* orthorhombic InGa2Sb2As [Imm2, #44]: GGA-PBEsol ρ 5.581 g/cm³, mean nearest-neighbor separation 2.553 Å, lattice constant a 4.323 Å, lattice parameter b 12.90 Å, c lattice constant 6.111 Å, average distance from the Ga site to its 4 nearest neighbors 2.601 Å
* rhombohedral hafnium silicate (HfSiO4) [R-3m, #166], -0.75% equibiaxial strain in (0001): r²SCAN theoretical E_gap 5.30 eV [observed: unstrained HfSiO4 (amorphous): band gap 6.0 eV]
* trigonal ordered In0.625Ga0.375Se [P3m1, #156]: PET-OMAD-S+D3(BJ) (machine-learned potential) single-crystal elastic constant C44 13.37 GPa, Poisson's ratio (Voigt–Reuss–Hill average) 0.281
* GeSi2N4 [Pm], +1.5% biaxial strain in the (001) plane: GGA-PBEsol theoretical lowest direct bandgap 3.642 eV
* wurtzite zinc oxide, uniaxial strain ε = -1.5% along [11-20]: HSE06@PBE theoretical lowest direct bandgap 2.551 eV [observed: unstrained ZnO (wurtzite, P63mc): band gap 3.37 eV (bulk)]
* chalcopyrite magnesium silicon nitride: GGA-PBEsol volume 10.6 A^3/atom
* trigonal Be2TaScSn2 [P-3m1, #164], at 4 gigapascals: GGA-PBEsol volume 16.2 A^3/atom
* trigonal ordered InSe0.75S0.25 [P3m1, #156]: PBE+D3 volume 28.8 A^3/atom